transition-state theory on optB88-vdW//r2SCAN+rVV10 run on OH-terminated amorphous SiO2 (4.1 OH nm⁻²), reaction [C4H11O2Si]* + Mo(CO)6 → [C4H11O2Si]Mo(CO)5* + CO at a full inhibitor layer of butyltrihydroxysilane (bound by Si(nBu)(OH)3 + H* → SiC4H11O2* + H2O; 2.8 per nm²), less one molecule per cell,, at a gas pressure of 10 Pa, in a 1.45 nm² simulation cell (remark: not checked against measurements; one patch of a glass that a learned potential made; the slab has a lower form; with estimated vibrations) finished: lg(r_net / s⁻¹) per site, competing pathways excluded, T = 150 °C = -4.8, lg(r_net / s⁻¹) per site, competing pathways excluded, T = 250 °C = -3.9, lg(r_net / s⁻¹) per site, competing pathways excluded, T = 350 °C = -3.2